DFT results

At the HSE06@PBE level, tetragonal SnO2 (space group P4_2/nmc) shows a calculated lowest direct bandgap of 2.593 eV. When SnO2 (rutile, P42/mnm) is measured, the band gap is 3.59 eV (direct forbidden).
At the PBE0 level, orthorhombic TiHfBa2O6 (space group Pmm2) shows a calculated VBM–CBM gap of 4.6 eV. As measured, BaHf0.5Ti0.5O3 (alloy, amorphous) has an optical gap of 4.6 eV (film, direct allowed transition fit, spectroscopic ellipsometry).
At the DFT (PBEsol) level, orthorhombic CdMgHF3 (space group Cmcm) shows an E_f of -2.1 eV/atom.
At the LDA (VWN) level, trigonal MoReSSe3 (space group P3m1) shows a magnetic moment of 0.0 μB per atom.
At the r2SCAN meta-GGA level, Sr2In3MnO8 (space group P21) shows a maximum local spin moment of 3.660 μ_B.
At the DFT (PBE) level, ScInAlN3 (space group Cm) (Cm order with 29% unlike pairs) shows a CBM effective mass of 0.25 m_0.
At the MACE-MPA-0 (machine-learned potential) level, monoclinic SnHfSr2O6 (space group C2/m) (+2% biaxial strain in the (001) plane) shows a strain energy E_s of 9.201 meV atom⁻¹ and an avg. in-plane stress (+ = tension) of 5.273 GPa.
According to r²SCAN+D3(BJ), pyrochlore Zr2Y2O7 has a volume of 13 Å^3/atom.
At the PW91 level, monoclinic Ni3CoSi4 (space group Pm) shows a DOS near E_F (about ±0.2 eV) of 0.276 states/eV per atom.
According to DFT (PBEsol), rhombohedral Sc3Y2N5 (space group R-3m) (-2% uniaxial strain along [0001]) has a volume of 12 Å^3/atom.
At the EAM (force field) level, tetragonal Pd2CoFe9 (space group P4/mmm) (+0.75% biaxial strain in the (001) plane) shows a volume of 12 Å^3/atom.
At the PBE0 level, tetragonal CrMgK2F6 (space group I4/mmm) shows a maximum local spin moment of 3.756 μ_B.
According to PET-OMat-S (machine-learned potential), orthorhombic Ga4N3As (space group Pmm2) (+2.25% shear strain between [010] and [100]) has a strain energy E_s of 1.200 meV atom⁻¹ and a τ_shear of 1.183 GPa.
According to PBE+D3(BJ), rhombohedral AlGaO3 (space group R-3) has a volume of 9 Å^3/atom.
At the DFT (PBE) level, rhombohedral MnNi6O8 (space group R-3m) (+1% biaxial strain in the (0001) plane) (remark: doubtful) shows a maximum local spin moment of 2.759 μ_B and a strain energy E_s of 1.363 meV atom⁻¹.
At the PET-OMat-S (machine-learned potential) level, orthorhombic TaAlO2Se2 (space group Cmmm) shows a softest optical mode frequency at q = 0 (negative if unstable) of -165.2 cm-1.
At the DFT (PBE) level, a free-standing 2D crystal of ordered Hf0.5Zr0.5S2 (+6% biaxial strain in its plane) (remark: doubtful: the result may have an error that comes from the set-up or the analysis) shows a CBM effective mass of 0.62 m_0.
At the DFT (PBEsol) level, tetragonal Al2Ru (space group I4/mmm) shows a volume of 14 Å^3/atom.
According to DFT (PBE), InAl5P2As4 (space group Pmm2) (-2.4% biaxial strain in the (010) plane) has a calculated VBM–CBM gap of 1.0 eV.
At the DFT (PBE) level, Nb3V2N5 (space group R-3m) (at 4 GPa) shows a volume of 10 Å^3/atom.
At the DFT (PBE) level, monoclinic CuBaB2O5 (space group C2) (+4.5% biaxial strain in the (001) plane, other dimensions held) shows an average nearest-neighbor distance ⟨d_NN⟩ of 1.606 Å, a shortest bond length from Cu to its first coordination sphere of 1.995 Å and a longest Cu bond length in the first coordination shell of 1.996 Å.
According to DFT (PBEsol), hexagonal VAlGeN (space group P-6m2) (at 1.5 GPa) (remark: doubtful) has a DOS near E_F (about ±0.2 eV) of 0.710 states/eV per atom.
At the MACE-MPA-0 (machine-learned potential) level, monoclinic AlScCu2O4 (space group P2/m) (remark: without LO-TO splitting) shows a highest-frequency Γ mode without LO–TO splitting of 691 cm-1.
At the DFT (PBEsol) level, monoclinic Co5Ir (space group C2/m) shows a calculated VBM–CBM gap of 0.0 eV.